Simulation summary

Task: estimate the a mean-field microkinetic model on rev-vdW-DF2 (worse than guessing on published processes) result for the (EtCp)Ir(CO)2/N2O thermal ALD process for Ir on Ir(111) (doses: 10 Pa for 2 s then 100 Pa for 10 s, with 5 s purges) (remark: this model missed its lab check; the precursor already loosens a ligand as it lands; the model has no sink for the precursor's carbon, so any that stays limits growth; self-limited growth; the outcome rests on a by-product's vapour pressure, which is very unsure).
Answer: net number of Ir atoms deposited per unit area per cycle at 400 °C 24 atoms/nm²